First-principles data

At the PBEsol level, Al5Cu2Ni2Rh (space group P4mm, tetragonal) (+0.5% biaxial strain in the (001) plane) shows a calculated electronic band gap of 0.00 eV.
At the sX-LDA level, Cd2SrK2Te4 (space group C2/m, monoclinic) shows a calculated electronic band gap of 1.64 eV.
At the PBEsol level, AuTa5 (space group C2/m, monoclinic) shows a calculated electronic band gap of 0.00 eV.
At the HSE06+D3(BJ) level, C2H6S2 (space group P2_12_12_1, orthorhombic) (+3% shear strain between [100] and [010]) shows a calculated electronic band gap of 5.35 eV.
At the HSE06 level, Ga6InN4As3 (space group R3m, rhombohedral) (+0.5% biaxial strain in the (0001) plane) shows a calculated electronic band gap of 0.00 eV.
At the HSEsol level, MgZnPbSnTe4 (space group P2/m) shows a calculated electronic band gap of 0.00 eV.
At the DSH level, C7H3F2N (space group P21/m) (at 3 GPa) shows a calculated electronic band gap of 5.78 eV.
According to HSE06, ordered Ta1.5Nb0.5O5 (space group Cm, monoclinic) has a calculated electronic band gap of 3.31 eV.